First-principles data

Within r²SCAN, ordered CdS₀.₅Se₀.₅ (C2) is found to have a theoretical band gap of 1.2 eV. Within PET-OMat-S (machine-learned potential), L21 MnRh₂Ti is found to have a bulk modulus of 169 GPa. MnBiS₂Cl (C2/m) (under biaxial strain of +2% in the (001) plane) was studied in GGA-PBEsol (remark: doubtful: the gap is so narrow that the bands may be inverted), where its hole mass (harmonic mean over directions) equals 0.528 m_e. Mo2S3Se (P3m1) (+3.6% shear strain between [11-20] and [0001]) was studied in r²SCAN, where its theoretical smallest direct gap equals 1.436 eV. Pb (Fd-3m) (at 1.5 GPa) was studied in PET-OMAD-S (machine-learned potential), where its bulk modulus equals 36 GPa. In the lab, Pb (Fm-3m) at ambient pressure shows a bulk modulus of 42 GPa (298 K). A sheet of ZnSnO2 was studied in GGA-PBE, where its theoretical smallest direct gap equals 2.665 eV. Within rSCAN, ordered W₀.₄Mo₀.₆ (R-3m) is found to have a density of states within about 0.2 eV of the Fermi level of 0.729 states/eV per atom. Within DFT-LDA, AlBNAs (P3m1) (with the lattice vectors of AlBNP) (remark: doubtful) is found to have a density of states within about 0.2 eV of the Fermi level of 0.253 states/eV per atom. Within SevenNet-0 (machine-learned potential), Nb₃TiO₈ (Cmmm) is found to have a bulk modulus of 222 GPa. Within GGA-PBEsol, C54 TiGe₂ (Fddd) (shear strain of +1.8% between the [010] and [001] directions) is found to have a mean distance to the nearest neighbour of 2.607 Å, a shortest distance from Ti to its first shell of neighbours of 2.607 Å and a longest distance from Ti to its first shell of neighbours of 2.884 Å. Within PET-MAD-S 1.6 (machine-learned potential), TaVS₅ (C2/m) is found to have a lowest optical phonon at the zone centre (negative if imaginary) of -198.7 cm⁻¹. Al₃B₃N₄As₂ (P3m1) was studied in rev-vdW-DF2, where its volume equals 14 Å³/atom. NbZr2N3 (P-3m1) was studied in GGA-PBEsol, where its density equals 7.749 g/cm³, its mean distance to the nearest neighbour equals 2.237 Å, its lattice constant a equals 3.183 Å, its lattice constant c equals 7.750 Å and its mean distance from the Nb site to its 6 nearest neighbours equals 2.216 Å. Within GGA-PBE, Li₂BiNbSe₆ (P4/m) (at 0.5 GPa) is found to have a density of states within about 0.2 eV of the Fermi level of 0.344 states/eV per atom. CaCdZnSe₃ (P3m1) was studied in GW (G0W0@PBEsol), where its theoretical smallest direct gap equals 1.761 eV. Within PBE+U, Tl2NiGaF7 (Imma) is found to have a formation energy of -2.5 eV/atom. InMnBr₃ (R3m) was studied in GGA-PBE (remark: not the ground state; doubtful), where its electron effective mass equals 1.49 m_e. Within PBE0@PBE, InGaAlP3 (Cm) (+0.8% biaxial strain in the (100) plane) is found to have a theoretical smallest direct gap of 3.007 eV. SrSc2ZrO6 (P4/mmm) was studied in SevenNet-0+D3(BJ) (machine-learned potential), where its formation energy equals -3.0 eV/atom. Within r²SCAN, BaPbSn₂O₆ (Amm2) (under biaxial strain of +0.5% in the (001) plane) is found to have a lowest optical phonon at the zone centre (negative if imaginary) of -30.94 cm⁻¹. Sr2FeBiO6 (Fm-3m) was studied in GGA-PBEsol (remark: not the ground state), where its magnetic moment equals 0.3 μB/atom. Hf3GeO8 (C2/m) was studied in MACE-MPA-0 (machine-learned potential), where its volume equals 12 Å³/atom. A sheet of ordered InSe₀.₅S₀.₅ was studied in GGA-PBE (remark: doubtful), where its ionization potential equals 6.4 eV. Ga₃PSb₂ (I-4m2) (with the lattice vectors of In₃PSb₂) was studied in SevenNet-0 (machine-learned potential) (remark: without LO-TO splitting), where its highest zone-center phonon equals 227 cm-1.